Simulation summary

HSE predicts that 2H-GaSb (remark: doubtful: it includes the strain energy of another functional's geometry) has an E − EZB of 11.04 meV atom⁻¹.